LDA gives a (0001)-oriented Co₂Si₃ surface in P3̄m1 (t_film = 4.6 Å) (remark: doubtful: a missing or small moment may come from starting with too little spin, or none) a density of states within about 0.2 eV of the Fermi energy of 0.695 states/eV per atom. r2SCAN+rVV10 predicts that Crᵢ× in RbScCr₂O₈ in C2/m (36-atom simulation cell) has a calculated widest band gap in the vicinity of the Fermi level of 0.684 eV and a calculated energy of the lowest unoccupied state relative to the highest occupied state of 0.245 eV. PET-OMat-S (machine-learned potential) predicts that N_C in Ni₃AuC in Pm3̄m (1 in every 7 substituted) has an energy of substitution of -0.7 eV. r2SCAN predicts that the (010) surface of Co4PdNi3 in C2/m (6.3 Å film) has a work function of 4.4 eV. r2SCAN gives Ag substituting for Pd (next to 2 Mn, 2 Ni and 8 Pd) in MnPd6Ni in P4/mmm (1 in 24) (remark: doubtful: the cells may be in different spin or electronic states, so their differences needn't come from the stated change) a volumetric strain based on volume per atom of 0.767 %. PBEsol gives a (101)-oriented ScTiAg₄ surface in P4/mmm (t_film = 12.8 Å) a magnetic moment per atom of 0.2 μ_B/atom. PET-OMat-S (machine-learned potential) predicts that Sc2Zr3Ni2 in C2/m (remark: without LO-TO splitting) has a highest phonon wavenumber at q = 0 (without LO–TO splitting) of 200 cm⁻¹. r2SCAN gives Ta_Te in Na₂SiTeO₆ in R3 (1 in every 4 substituted) (remark: doubtful: two programs disagree under PBEsol) an energy of substitution of -4.5 eV. r2SCAN gives In_Pb in a sheet of PbZnSeTe (1 in every 9 substituted) a calculated widest band gap in the vicinity of the Fermi level of 0.913 eV and a calculated energy of the lowest unoccupied state relative to the highest occupied state of 0.325 eV. WC predicts that BaCaCoWO₆ in F4̄3m has a calculated energy gap of 0.0 eV. SCAN+rVV10 predicts that a (001)-oriented Pb₂CdTe₃ surface in Immm (t_film = 19.9 Å) has an electron affinity of 4.4 eV. HSE06 gives a (112̄0)-oriented Co₄PdNi surface in P6̄m2 (t_film = 6.3 Å) a work function of 4.3 eV. HSE06 predicts that a (010)-oriented TiSi₃C₄ surface in Cm (t_film = 7.8 Å) has a calculated energy gap of 1.9 eV. PBEsol+DMFT gives Ti₂Mn₃Si in P6₃/mmc a calculated energy gap of 0.0 eV. HSE06 predicts that Si₂S₃O in C2 has a G_Hill of 25.78 GPa, an isotropic Young's modulus in the Voigt–Reuss–Hill (VRH) scheme of 60.44 GPa, a formation energy referenced to the I4̄2d phases of SiS₂ and SiO₂ of 73.04 meV atom⁻¹, a Poisson's ratio (Voigt–Reuss–Hill average) of 0.172, a longitudinal wave velocity of the polycrystalline aggregate of 5.387 km s⁻¹ and a polycrystalline transverse sound velocity of 3.389 km s⁻¹. PBEsol+SOC predicts that the (110) surface of Zr (zirconium) in Fm3̄m (t_film = 11.0 Å) has a density of states within about 0.2 eV of the Fermi energy of 1.529 states/eV per atom.